Calculated properties

Formula & Space group & Case & Functional & Remark & Result \\
\hline
Ca₆N₂Te₃ & R3̄c, rhombohedral & T/K = 600 & r2SCAN+rVV10 & - & phonon thermal conductivity 1.4 W/(m K); isotope-pure lattice thermal conductivity (LTC) 1.4 W/(m K); κL at 100 nm grain size 1.2 W/(m K); lattice thermal diffusivity αL 0.85 mm²/s; ρc_v 1.65 MJ/(m³ K); specific-heat-weighted anharmonic phonon linewidth in percent of frequency 6.3 \\
CaScAlSiO₆ & C2, monoclinic & hole carriers & HSE06 + SOC & The holes are so heavy that they may hop rather than move in bands, which the calculation assumes & absolute Seebeck coefficient S(T = 600 K) at doping level N = 1e+18 cm⁻³ 794 μV/K; absolute Seebeck coefficient S(T = 600 K) at doping level N = 1e+19 cm⁻³ 595 μV/K; absolute Seebeck coefficient S(T = 600 K) at doping level N = 1e+20 cm⁻³ 396 μV/K; absolute Seebeck coefficient S(T = 600 K) at doping level N = 1e+21 cm⁻³ 195 μV/K \\
Sr₃CoRuO₆ & C2/c, monoclinic & T/K = 300 & r2SCAN+U & - & lattice thermal conductivity along the a axis 3.5 W/(m K); LTC along the b-axis 3.0 W/(m K); κph ∥ c 2.9 W/(m K) \\
rhombohedral chromic bromide & - & - & r2SCAN+U+rVV10 & - & one-dimensional r.m.s. amplitude of vibration of chromium atoms at 0 K 0.044 Å; one-dimensional r.m.s. amplitude of vibration of bromine atoms at 0 K 0.047 Å \\
AgFeF4 & Cmcm & - & DFT-HSE06 & - & electronic contribution to the dielectric constant 2.65; index of refraction 1.63; optical anisotropy Δn 0.023; below-bandgap Fresnel reflectance 0.057; optical polarizability 7.00 Å³ per formula unit \\
AsSe₂ & C2/m, monoclinic & - & HSE06 + SOC & - & relaxation-time-normalized electrical conductivity of the undoped crystal at 600 K 0.00032 ×10¹⁸ per Ω m s; relaxation-time-normalized electrical conductivity of the undoped crystal at 900 K 0.019 ×10¹⁸ per Ω m s \\
SrCa2N2 & P-3m1 & holes & HSE06 + SOC & - & absolute Seebeck coefficient S(T = 600 K) at doping level N = 1e+18 cm⁻³ 763 μV/K; absolute Seebeck coefficient S(T = 600 K) at doping level N = 1e+19 cm⁻³ 565 μV/K; absolute Seebeck coefficient S(T = 600 K) at doping level N = 1e+20 cm⁻³ 368 μV/K; absolute Seebeck coefficient S(T = 600 K) at doping level N = 1e+21 cm⁻³ 183 μV/K \\
YCuMgTe₃ & P2₁/m, monoclinic & hole carriers & HSE06 + SOC & - & absolute Seebeck coefficient S(T = 300 K) at doping level N = 1e+18 cm⁻³ 407 μV/K; absolute Seebeck coefficient S(T = 300 K) at doping level N = 1e+19 cm⁻³ 218 μV/K; absolute Seebeck coefficient S(T = 300 K) at doping level N = 1e+20 cm⁻³ 82 μV/K; absolute Seebeck coefficient S(T = 300 K) at doping level N = 1e+21 cm⁻³ 12 μV/K \\
hexagonal WO3 & P6/mmm & holes & r2SCAN + SOC & The undoped crystal's own electrons and holes change the coefficient by 10 μV/K or more up to 10¹⁸ per cm³ at 600 K and up to 10¹⁹ at 900 K, and the second set's often at heavier doping and lower temperature too. Those values, of which some even have their sign reversed, hang on the gap, and on giving electrons and holes the same relaxation time. r2SCAN usually makes a gap too narrow. HSE06 gives these bands a gap of 1.68 eV & absolute Seebeck coefficient S(T = 600 K) at doping level N = 1e+18 cm⁻³ 772 μV/K; absolute Seebeck coefficient S(T = 600 K) at doping level N = 1e+19 cm⁻³ 586 μV/K; absolute Seebeck coefficient S(T = 600 K) at doping level N = 1e+20 cm⁻³ 388 μV/K; absolute Seebeck coefficient S(T = 600 K) at doping level N = 1e+21 cm⁻³ 190 μV/K \\
Hf₃AlN & Cmcm, orthorhombic & - & DFT-r2SCAN & - & mean coefficient of linear thermal expansion at 1000 K 7.8 10⁻⁶/K; mean coefficient of linear thermal expansion at 1300 K 7.9 10⁻⁶/K \\
Li₅BiO₅ & C2/m, monoclinic & - & DFT-HSE06 & - & electronic contribution to the dielectric constant 3.38; index of refraction 1.84; optical anisotropy Δn 0.073; below-bandgap Fresnel reflectance 0.087; optical polarizability 12.2 Å³ per formula unit \\
AgPdCrO₄ & Imma, orthorhombic & T/K = 600 & r2SCAN+U & - & phonon thermal conductivity 3.4 W/(m K); isotope-pure lattice thermal conductivity (LTC) 3.4 W/(m K); κL at 100 nm grain size 2.8 W/(m K); lattice thermal diffusivity αL 1.0 mm²/s; ρc_v 3.24 MJ/(m³ K); specific-heat-weighted anharmonic phonon linewidth in percent of frequency 2.6 \\